Computed values

1. stannite-type CdCu2GeTe4, -1.6% uniaxial strain along [001]: AM05 E_strained − E_unstrained 0.855 meV atom⁻¹, uniaxial stress (tension positive) -0.573 GPa
2. silver aluminum sulfide in R-3m, +2% biaxial strain in the (0001) plane: PBEsol E_strained − E_unstrained 5.942 meV atom⁻¹, mean biaxial stress (tension positive) 2.525 GPa
3. AuCuLu10 in I4/mmm, +1.2% uniaxial strain along [001]: PET-OMAD-S (machine-learned potential) E_strained − E_unstrained 0.436 meV atom⁻¹, uniaxial stress (tension positive) 0.482 GPa
4. SnGeSi4 in I-4m2, -2.25% biaxial strain in the (001) plane, other dimensions held: PBEsol E_strained − E_unstrained 13.81 meV atom⁻¹, mean biaxial stress (tension positive) -4.498 GPa
5. InGa5As6 in P31m, -3% uniaxial strain along [11-20]: r2SCAN E_strained − E_unstrained 7.730 meV atom⁻¹, uniaxial stress (tension positive) -3.477 GPa
6. calcium oxide in P63/mmc, +1.5% biaxial strain in the (0001) plane: rigid-ion Morse (force field) E_strained − E_unstrained 4.472 meV atom⁻¹, mean biaxial stress (tension positive) 3.394 GPa
7. AuPd3 in I4/mmm, -2.25% biaxial strain in the (100) plane, other dimensions held: EAM (force field) E_strained − E_unstrained 19.58 meV atom⁻¹, mean biaxial stress (tension positive) -9.671 GPa
8. InAl3Sb4 in Pmm2, -0.8% uniaxial strain along [100]: vdW-DF2 E_strained − E_unstrained 0.452 meV atom⁻¹, uniaxial stress (tension positive) -0.516 GPa
9. IrLiRb2Br6 in P-3m1, +2.4% biaxial strain in the (11-20) plane, other dimensions held: rev-vdW-DF2 E_strained − E_unstrained 3.473 meV atom⁻¹, mean biaxial stress (tension positive) 0.723 GPa
10. Al3P2As in I-4m2, +1.5% biaxial strain in the (001) plane: r2SCAN E_strained − E_unstrained 3.854 meV atom⁻¹, mean biaxial stress (tension positive) 1.912 GPa
11. ZnBe3S2Se2 in R3m, -3% biaxial strain in the (0001) plane: TM E_strained − E_unstrained 17.89 meV atom⁻¹, mean biaxial stress (tension positive) -6.006 GPa
12. rock-salt MgSe in Fm-3m, +3.6% uniaxial strain along [001], other dimensions held: PBEsol E_strained − E_unstrained 8.918 meV atom⁻¹, uniaxial stress (tension positive) 3.727 GPa
13. HgCdS2 in P3m1, +2.4% biaxial strain in the (0001) plane, other dimensions held: PBEsol E_strained − E_unstrained 11.13 meV atom⁻¹, mean biaxial stress (tension positive) 2.992 GPa
14. GeSc2Te4 in R-3m, +0.5% biaxial strain in the (0001) plane: r²SCAN+rVV10 E_strained − E_unstrained 0.410 meV atom⁻¹, mean biaxial stress (tension positive) 0.444 GPa
15. InAl4P5 in Imm2, +2.25% shear strain between [100] and [001]: GFN1-xTB (tight binding) E_strained − E_unstrained 1.575 meV atom⁻¹, stress in shear 1.001 GPa
16. zinc-blende cadmium sulfide in F-43m, -0.5% biaxial strain in the (110) plane: Stillinger-Weber (force field) E_strained − E_unstrained 0.522 meV atom⁻¹, mean biaxial stress (tension positive) -0.677 GPa
17. Ag2La2O5 in C2/m, -3% biaxial strain in the (100) plane: SevenNet-l3i5 (machine-learned potential) E_strained − E_unstrained 16.09 meV atom⁻¹, mean biaxial stress (tension positive) -5.722 GPa
18. InAl3N4 in P3m1, +2.4% biaxial strain in the (0001) plane, other dimensions held: r2SCAN E_strained − E_unstrained 17.45 meV atom⁻¹, mean biaxial stress (tension positive) 9.777 GPa
19. Ga2BN2P in Imm2, +2% uniaxial strain along [001], other dimensions held: PET-MAD-S 1.6 (machine-learned potential) E_strained − E_unstrained 4.362 meV atom⁻¹, uniaxial stress (tension positive) 5.997 GPa
20. Ba5SSe4 in Immm, +0.8% uniaxial strain along [010]: PET-OMat-S (machine-learned potential) E_strained − E_unstrained 0.531 meV atom⁻¹, uniaxial stress (tension positive) 0.573 GPa
21. RuHfI6 in P-31m, +1.5% biaxial strain in the (0001) plane: rVV10 E_strained − E_unstrained 1.463 meV atom⁻¹, mean biaxial stress (tension positive) 0.415 GPa
22. beta-erbium dihydride in Fm-3m, +1% biaxial strain in the (110) plane: SevenNet-0 (machine-learned potential) E_strained − E_unstrained 0.876 meV atom⁻¹, mean biaxial stress (tension positive) 1.246 GPa
23. rock-salt CaTe in Fm-3m, -3.6% biaxial strain in the (001) plane, other dimensions held: PBEsol E_strained − E_unstrained 31.55 meV atom⁻¹, mean biaxial stress (tension positive) -4.910 GPa
24. rhombohedral lanthanum aluminate, +1.6% uniaxial strain along [0001]: MS1 E_strained − E_unstrained 2.982 meV atom⁻¹, uniaxial stress (tension positive) 5.716 GPa